Calculated properties

With HSE06@PBE, we obtain for lead bismuth niobium oxide (Pb₂BiNbO₆) [Pmm2] (pressure: 2 GPa) a calculated band gap of 2.2 eV. With HSE06@PBE, we obtain for cubic perovskite BaSnO₃ (optimized from Pm-3m input geometry) a calculated band gap of 2.5 eV. Measurements on it find a band gap of 3.1 eV (perovskite). With PBEsol, we obtain for InAl3O6 [Cm] (on the lattice of InGa3O6) a calculated band gap of 1.7 eV. With PBEsol, we obtain for cesium copper chloride (CsCuCl₃) [C222₁] ((001) biaxial strain, ε_∥ = +1%, ε_⊥ = 0) a calculated band gap of 0.4 eV. Experiment gives CsCuCl3 (hexagonal, P6122) an optical gap of 2.2 eV (film, 298 K, direct, UV-Vis Tauc plot).